DFT results

reactant-complex minimum on the gas-phase potential energy surface for the oxidative addition Ru(CH2CHCHCH2)(CO)2 + CH3CH2I → Ru(CH2CHCHCH2)(C2H5)I(CO)2, singlet; PW6B95-D3(BJ)//ωB97X-D3(BJ) (remark: not checked against measurements); ΔH(298 K) relative to separated reactants: -82.6 kJ/mol
the product complex of the gas-phase ligand exchange GeCl4 + Ga(CH3)3 → GeCl3CH3 + Ga(CH3)2Cl, singlet; r²SCAN-D4//ωB97X-D3(BJ) (remark: not checked against measurements); ΔH(298 K) relative to separated reactants: -132.3 kJ/mol
pre-reaction complex of the gas-phase protolysis Ta(OH)2I3 + H2O → Ta(OH)3I2 + HI, singlet; PW6B95-D3(BJ)//ωB97X-D3(BJ) (remark: not checked against measurements); ΔH(298 K) relative to separated reactants: -60.8 kJ/mol
intermediate formed when RhF6 undergoes gas-phase ligand exchange with SiCl4 to yield RhClF5 and SiCl3F, quartet, whose only reacting bonds are the old Rh-F and the new Si-F; PBE0-D3(BJ)//ωB97X-D3(BJ) (remark: not checked against measurements); ΔH(298 K) relative to separated reactants: -53.0 kJ/mol
intermediate formed when Zr(C2H5)Cl3 undergoes gas-phase ligand exchange with Zn(C2H5)2 to yield Zr(C2H5)2Cl2 and Zn(C2H5)Cl, singlet, with both the old and the new bonds, off the path; PW6B95-D3(BJ)//ωB97X-D3(BJ) (remark: not checked against measurements); ΔH(298 K) relative to separated reactants: -52.3 kJ/mol
reactant-complex minimum on the gas-phase potential energy surface for the oxidative addition IrH(PF3)3 + CH3OH → IrH2(CH3O)(PF3)3, singlet; ωB97M-V//ωB97X-D3(BJ) (remark: not checked against measurements; strong spin-orbit coupling is left out); ΔH(298 K) relative to separated reactants: -41.3 kJ/mol
pre-reaction complex of the gas-phase protolysis WO(NH2)F3 + NH3 → WO(NH2)2F2 + HF, singlet; ωB97M-V//ωB97X-D3(BJ) (remark: not checked against measurements); ΔH(298 K) relative to separated reactants: -95.1 kJ/mol
reactant complex of the gas-phase abstraction Ir(EtCp)(CO)2 + OH → Ir(cyclo[C(CHCH3)CHCHCHCH])(CO)2 + H2O, doublet; PW6B95-D3(BJ)//ωB97X-D3(BJ) (remark: not checked against measurements); ΔH(298 K) relative to separated reactants: -66.1 kJ/mol
pre-reaction complex of the gas-phase protolysis NiClF + HF → NiF2 + HCl, triplet; ωB97M-V//ωB97X-D3(BJ) (remark: not checked against measurements); ΔH(298 K) relative to separated reactants: -55.2 kJ/mol
pre-reaction complex of the gas-phase protolysis Ta(CH3)3Cl2 + CH3OH → Ta(CH3O)(CH3)2Cl2 + CH4, singlet; ωB97M-V//ωB97X-D3(BJ) (remark: not checked against measurements); ΔH(298 K) relative to separated reactants: -35.8 kJ/mol
the reactant complex of the gas-phase protolysis Si(CH3)2(OH)2 + H2O → Si(CH3)(OH)3 + CH4, singlet; ωB97M-V//ωB97X-D3(BJ) (remark: not checked against measurements); ΔH(298 K) relative to separated reactants: -26.6 kJ/mol
product complex of the gas-phase ligand exchange Zr(N(CH3)2)4 + Al(CH3)3 → Zr(N(CH3)2)3(CH3) + Al(N(CH3)2)(CH3)2, singlet; PBE0-D3(BJ)//ωB97X-D3(BJ) (remark: not checked against measurements); ΔH(298 K) relative to separated reactants: -146.5 kJ/mol